First-principles data

Within r²SCAN on r²SCAN+rVV10 geometries, a C atom (in a molecule with no bond to the surface; bonded to O and 2 C; one of 2 alike) of intact adsorbed 2,2,6,6-tetramethyl-3,5-heptanedione (enol) on (101) surface of α-cristobalite SiO2 with a single-silanol density of 4.9 nm⁻² (coverage = 0.61/nm2) is found to have an initial-state Bader charge of C (no core hole) of 0.44 e, a Q_Bader of C (final state, incl. core-hole charge) of -0.48 e, a number of electrons gained by the adsorbate on core-hole formation from Bader analysis, which overestimates the charge transfer of 0.06 and an initial-state C 1s CLS range over like atoms (max − min) of 0.07 eV.